First-principles data

When an ordered monolayer of the phosphonic acid C4H11O3P (R-PO(OH)2 → RPO3* + H2, R = butyl) on bare Cu(111) (3.64 molecules per nm², 1 per cell) is calculated with r²SCAN+rVV10 on rev-vdW-DF2 geometries (remark: not checked against measurements), the reaction energy per molecule relative to the uncoated surface and gas-phase molecules (negative = favorable) is -0.88 eV and the work function Φ of the uncoated substrate is 4.95 eV.
When an ordered monolayer of the carboxylic acid C9H18O2 (R-COOH → RCOO* + H*, R = octyl, H* on a surface anion) on clean (0001) facet of α-phase Al2O3 (surface density 2.56 molecules per nm², 1 in each cell) is calculated with rev-vdW-DF2 (remark: not checked against measurements), the reaction energy per molecule relative to the uncoated surface and gas-phase molecules (negative = favorable) is -2.75 eV and the SAM formation energy per area vs the unfunctionalized surface and gas-phase precursor (favorable when negative) is -7.0 eV/nm².